Calculated properties

crystal; case; functional; remark; result
reaction MoH2(EtCp)2* → MoH2(EtCp)* + (EtCp)* on Mo(110) precovered with 9.1 O per nm²; surface cell area 1.75 nm²; rev-vdW-DF2; "this method missed its lab check on clean surfaces' barriers; an adsorbate's ring lies on the surface, and has nearly left its metal"; activation barrier from the adsorbed reactant 0.21 eV
HCOOH* → COOH* + H* on Ru(0001) with 1.9 chd per nm²; 1.59 nm² cell, chd: 1,3-cyclohexadiene; r2SCAN+rVV10//rev-vdW-DF2; the same calculation in rev-vdW-DF2 missed its lab check on clean surfaces' barriers; "activation barrier from the adsorbed reactant 0.10 eV; reverse activation barrier from the separately adsorbed products 1.14 eV"
reaction Ir(C2H4)2(acac)* → Ir(C2H4)2* + acac* on Ir(111) precovered with 11.2 Al per nm²; 1.61 nm² cell, acac: acetylacetonate; rev-vdW-DF2; "this method missed its lab check on clean surfaces' barriers; the surface itself rearranges; an adsorbed state may be short-lived; the search may have missed a lower arrangement of the layer; DFT didn't follow the whole path"; activation barrier from the adsorbed reactant 0.33 eV
reaction Al(CH3)3* → Al(CH3)2* + CH3* on Rh(111) precovered with 1.3 hfac per nm²; 1.57 nm² cell, hfac: hexafluoroacetylacetonate; r2SCAN+rVV10//rev-vdW-DF2; "the same calculation in rev-vdW-DF2 missed its lab check on clean surfaces' barriers; an adsorbed state may be short-lived; the slab's lower magnetic state isn't used"; activation barrier from the adsorbed reactant 0.20 eV